Calculated properties

When antimony-site tin (SnSb) in chalcopyrite ZnGeSb2 in I-42d (site fraction 1/16) is calculated with PET-MAD-S 1.6 (machine-learned potential), the energy of substitution is 0.49 eV. We ran DFT (PBEsol) on O substituting for N in InGaNAs in Pmc21 (1 in 8) and found that its energy of substitution is -2.11 eV. We ran DFT (PBEsol) on iron-site aluminum (AlFe) (site 2 of 4) in Y3TiFe8 in Cm (site fraction 1/24) (remark: doubtful) and found that its energy of substitution is -0.45 eV. When Al substituting for Zn in CaScZn4 in F-43m (1 in 16) is calculated with hybrid DFT (HSE06), the energy of substitution is -0.20 eV. We ran rVV10 on zinc-site tin (SnZn) (8-fold site) in BaMg6Zn4 in P-6m2 (site fraction 1/12) (remark: doubtful: it includes the strain energy of another functional's geometry) and found that its energy of substitution is -0.35 eV. We ran HSE06+D3(BJ) on substitutional nitrogen (NP) in orthorhombic black elemental phosphorus (site fraction 1/24) (remark: doubtful: it includes the strain energy of another functional's geometry) and found that its energy of substitution is 0.76 eV. When hafnium-site titanium (TiHf) in HfPd3 in Pm-3m (site fraction 1/8) is calculated with DFT (r2SCAN) (remark: doubtful: the run may have ended in a false, metastable or unconverged electronic or spin state), the energy of substitution is 0.76 eV. When tin-site platinum (PtSn) in chalcopyrite cadmium tin diphosphide (site fraction 1/8) is calculated with DFT (r2SCAN), the energy of substitution is 1.05 eV.